Mo₂S₃Te (Pmn2₁) was studied in rev-vdW-DF2, where its energy of formation equals -0.82 eV/atom. Experimentally, HgTe (F-43m) has a formation enthalpy of -33.9 kJ/mol (298 K). Within LDA, HgTe (mercuric telluride) (P6₃/mmc) is found to have an energy of formation of 0.01 eV/atom. CoV2 (Fm-3m) was studied in r²SCAN, where its energy of formation equals 0.41 eV/atom. CaCoCl5 (C2/c) was studied in PBE (remark: doubtful: it includes the strain energy of another functional's geometry), where its energy of formation equals -1.24 eV/atom. InGa2AlSb4 (R3m) was studied in MACE-MPA-0 (machine-learned potential), where its energy of formation equals -0.14 eV/atom. Y₂PtZn (P4/mmm) was studied in SevenNet-l3i5 (machine-learned potential), where its energy of formation equals -0.83 eV/atom. Within r²SCAN, HfZr₃S₈ (I-42m) is found to have an energy of formation of -1.59 eV/atom. Cd₂ZnTe₃ (P6₃mc) was studied in PBE, where its energy of formation equals -0.44 eV/atom. Cu3SSe2 (P4/nmm) was studied in LDA (remark: doubtful: it includes the strain energy of another functional's geometry), where its energy of formation equals -0.09 eV/atom. Within PBE, MgCdTe₂ (P-4m2) is found to have an energy of formation of -0.66 eV/atom. Within PBEsol, Ba₂LuAg₃O₆ (P4/mmm) is found to have an energy of formation of -1.67 eV/atom. Ir₂Cu (I4/mcm) was studied in revPBE (remark: doubtful: it includes the strain energy of another functional's geometry), where its energy of formation equals 0.46 eV/atom.